[optB88-vdW//r²SCAN+rVV10] amorphous SiO2 with 4.1×10¹⁴ OH/cm², reaction MoOF4 → MoOF3* + F* at a full inhibitor layer of bis(dimethylamino)dimethylsilane (bound by SiMe2(NMe2)2 + H* → SiC4H12N* + C2H7N; 2.1 per nm²), less one molecule per cell,, 1.45 nm² periodic slab model (remark: not checked against measurements; one patch of a glass that a learned potential made; the reference layer relaxed to a lower form; the slab has a lower form): ΔE‡ relative to the separated reactants = 0.89 eV, TS energy on the inhibited surface relative to that on the uninhibited surface, each at its best site = 1.12 eV, reaction energy with the products still adsorbed, referenced to the separated reactants = -0.92 eV
[rev-vdW-DF2//r²SCAN+rVV10] amorphous Si3N4 film surface with NH2 and NH site densities of 4.3 and 4.3 nm⁻², respectively, reaction Mo(CO)6 → MoC6O6(NH2)* (in which the surface's Si-N bond parts, with what it took from the surface in brackets) at a full inhibitor layer of HCOOH (bound by HCOOH + NH2* → CHO2* + NH3; 4.3 per nm²), 1.16 nm² periodic slab model (remark: not checked against measurements; its edge-sharing tetrahedra may be unusually reactive; one patch of a glass that a learned potential made; the slab has a lower form): ΔE‡ relative to the separated reactants = 0.94 eV, energy barrier with respect to the adsorbed state = 1.40 eV, TS energy on the inhibited surface relative to that on the uninhibited surface, each at its best site = -0.10 eV, reaction energy with the products still adsorbed, referenced to the separated reactants = -0.50 eV
[rev-vdW-DF2//r²SCAN+rVV10] bare Ru(0001), reaction [C4H9S]* + CoCp(CO)2 → C5H5* + [C4H9S]Co(CO)2 (CoCp(CO)2 = dicarbonyl(cyclopentadienyl)cobalt) at a full inhibitor layer of butanethiol (bound by BuSH → C4H9S* + ½ H2; 5.7 per nm²), 1.57 nm² cell (remark: not checked against measurements; a higher saddle may lie on the way; an inhibitor lifts off the surface, over an unknown barrier; from a constrained structure, not a true saddle; includes a rearrangement of the surface; other bonds change too; the products lie above the transition state; the top may be a constrained point on the way into the layer): ΔE‡ relative to the separated reactants = 1.99 eV
[HSE06-D3(BJ)//r²SCAN+rVV10] amorphous HfO2 with 6.7×10¹⁴ OH/cm², reaction O-H* + HfCp(NMe2)3 → O-Hf(C5H5)(NMe2)2* + HNMe2 (HfCp(NMe2)3 = (cyclopentadienyl)tris(dimethylamido)hafnium) at a full inhibitor layer of hexafluoroacetylacetone (enol) (bound by Hhfac + OH* → C5HO2F6* + H2O; 2.5 per nm²), 1.19 nm² periodic slab model (remark: not checked against measurements; from a constrained structure, not a true saddle; one patch of a glass that a learned potential made): ΔE‡ relative to the separated reactants = 4.38 eV, energy barrier with respect to the adsorbed state = 5.00 eV, TS energy on the inhibited surface relative to that on the uninhibited surface, each at its best site = 6.13 eV
[optB88-vdW//r²SCAN+rVV10] bare Cu(111) surface, reaction [C8H20NSi]* + HfCp(NMe2)3 → NMe2* + [C8H20NSi]Hf(C5H5)(NMe2)2* (HfCp(NMe2)3 = (cyclopentadienyl)tris(dimethylamido)hafnium) at a full inhibitor layer of butyl(dimethylamino)dimethylsilane (bound by SiMe2(nBu)(NMe2) → SiC8H20N* + ½ H2; 1.3 per nm²), 1.48 nm² periodic slab model (remark: not checked against measurements; a structure isn't fully relaxed; from a constrained structure, not a true saddle): ΔE‡ relative to the separated reactants = 1.67 eV, energy barrier with respect to the adsorbed state = 2.82 eV
[r²SCAN+rVV10] bare TiN(100) slab, reaction Ru(EtCp)(dmpd) → Ru(EtCp)* + dmpd* (Ru(EtCp)(dmpd) = (2,4-dimethylpentadienyl)(ethylcyclopentadienyl)ruthenium) at a full inhibitor layer of butanethiol (bound by BuSH → C4H9S* + ½ H2; 5.6 per nm²), 1.78 nm² periodic slab model (remark: not checked against measurements; a surface atom is drawn up, over an unknown barrier; its electronic state is in doubt; the inhibitors move aside, over an unknown barrier; the reference layer relaxed to a lower form; the top may be a constrained point on the way into the layer): ΔE‡ relative to the separated reactants = 7.62 eV, TS energy on the inhibited surface relative to that on the uninhibited surface, each at its best site = 7.53 eV
[optB88-vdW//r²SCAN+rVV10] bare W(110) surface, reaction TaCl5 → TaCl4* + Cl* at a full inhibitor layer of butanethiol (bound by BuSH → C4H9* + S* + ½ H2; 2.7 per nm²), 1.48 nm² periodic slab model (remark: not checked against measurements; the inhibitors move aside, over an unknown barrier; the top may be a constrained point on the way into the layer): ΔE‡ relative to the separated reactants = -0.53 eV
[r²SCAN+rVV10] Cu2O(100) with 5.6×10¹⁴ cm⁻² bridging OH (copper native oxide model), reaction O-[C4H12NSi]* + Hf(NMe2)4 → O-Hf(NMe2)3* + [C4H12NSi]NMe2 (Hf(NMe2)4 = tetrakis(dimethylamido)hafnium) at a full inhibitor layer of bis(dimethylamino)dimethylsilane (bound by SiMe2(NMe2)2 + H* → SiC4H12N* + C2H7N; 1.4 per nm²), 1.43 nm² periodic slab model (remark: not checked against measurements; a higher saddle may lie on the way; an unconfirmed saddle; other bonds change too): ΔE‡ relative to the separated reactants = 0.57 eV, energy barrier with respect to the adsorbed state = 1.60 eV
[optB88-vdW//r²SCAN+rVV10] bare Mo(110), reaction [C6H5N]H* + SiH3(NiPr2) → [C6H5N]SiH3* + HNiPr2 (SiH3(NiPr2) = (diisopropylamino)silane) at a full inhibitor layer of aniline (bound by aniline → C6H6N* + ½ H2; 2.6 per nm²), 1.54 nm² cell (remark: not checked against measurements; an unconfirmed saddle): ΔE‡ relative to the separated reactants = 0.99 eV, energy barrier with respect to the adsorbed state = 1.72 eV
[PBE0-D3(BJ) on r²SCAN+rVV10 geometries] a-SiCN:H with 39 at.% H (modeled as Si36N22C28H54), reaction Si-C + H2O → Si-OH + H-C of one molecule with one Si-C bond, one representative site, d(Si–C) = 1.89 Å, attacked Si bound to 3 N + 1 C, leaving C to 2 H + 2 Si, ∠Si–C–X = 107°, 110°, 115° (remark: barely checked against measurements; the glass is a bond-switching model; probably about 0.2 eV too low, to judge by coupled cluster on molecules): barrier height ΔE‡ relative to the infinitely separated molecule and glass = 2.50 eV, barrier height from the molecule's lowest-energy configuration adjacent to the bond = 2.91 eV
[optB88-vdW//r²SCAN+rVV10] unpassivated, adsorbate-free p(2x2) Si(100) with asymmetric surface dimers, reaction GeCl4 → GeCl3* + Cl*, 1.18 nm² periodic slab model (remark: r2SCAN+rVV10 missed its lab check on barriers; a lower path may exist): ΔE‡ relative to the separated reactants = -0.48 eV
[HSE06-D3(BJ)//r²SCAN+rVV10] amorphous Al2O3 with 7.2×10¹⁴ OH/cm², reaction Ru(tmm)(CO)3 → Ru(tmm)(CO)2* + CO (Ru(tmm)(CO)3 = tricarbonyl(trimethylenemethane)ruthenium) at a full inhibitor layer of butylphosphonic acid (bound by BuPO3H2 + OH* → PC4H10O3* + H2O; 5.4 per nm²), 1.11 nm² periodic slab model (remark: not checked against measurements; a structure isn't fully relaxed; a surface atom is drawn up, over an unknown barrier; from a constrained structure, not a true saddle; one patch of a glass that a learned potential made; the reference layer relaxed to a lower form; the slab has a lower form): ΔE‡ relative to the separated reactants = 15.33 eV, energy barrier with respect to the adsorbed state = 15.86 eV, TS energy on the inhibited surface relative to that on the uninhibited surface, each at its best site = 14.58 eV
[r²SCAN+rVV10] hydroxylated m-ZrO2(-111) with 4.5 bridging OH/nm², reaction O-H* + Ru(tmm)(CO)3 → O-Ru(CO)3(tmm·H)* (Ru(tmm)(CO)3 = tricarbonyl(trimethylenemethane)ruthenium) at a full inhibitor layer of trimethoxy(propyl)silane (bound by Si(nPr)(OMe)3 + H* → SiC5H13O2* + CH4O; 2.3 per nm²), less one molecule per cell,, 1.33 nm² periodic slab model (remark: not checked against measurements; from a constrained structure, not a true saddle; the true top may be higher): ΔE‡ relative to the separated reactants = 0.10 eV, energy barrier with respect to the adsorbed state = 1.21 eV, TS energy on the inhibited surface relative to that on the uninhibited surface, each at its best site = -0.12 eV
[rev-vdW-DF2 on r²SCAN+rVV10 geometries] hydrogenated amorphous silicon carbide (SiC:H) with 42% H (modelled as Si40C44H60), reaction Si-Si + NH3 → Si-NH2 + H-Si of one molecule with one Si-Si bond, lowest found in a search over such bonds (remark: barely checked against measurements; the glass is a bond-switching model; probably about 0.2 eV too low, to judge by coupled cluster on molecules): barrier height ΔE‡ relative to the infinitely separated molecule and glass = 1.38 eV
[r²SCAN on r²SCAN+rVV10 geometries] HfSiO4 (amorphous), reaction Hf-O + NH3 → Hf-NH2 + H-O of one molecule with one Hf-O bond, minimum from a search over such bonds (remark: barely checked against measurements; a learned potential made the glass; probably about 0.2 eV too low, to judge by coupled cluster on molecules; the search is unsure in glasses with a metal; the attacked bond doesn't fully break): barrier height ΔE‡ relative to the infinitely separated molecule and glass = 0.01 eV
[r²SCAN+rVV10] porous methylated silica glass (SiCOH) containing two CH3 groups per three Si (modeled by Si27C18O45H54), reaction Si-O + HBr → Si-Br + H-O of one molecule with one Si-O bond, one 1.63 Å bond chosen for a low-energy final state, first coordination shell 3 O + 1 C around the attacked Si and 2 Si around the leaving O, whose bond angle is 151° (remark: barely checked against measurements; the glass is a bond-switching model; probably about 0.2 eV too low, to judge by coupled cluster on molecules): barrier height ΔE‡ relative to the infinitely separated molecule and glass = 0.83 eV, barrier height from the molecule's lowest-energy configuration adjacent to the bond = 1.19 eV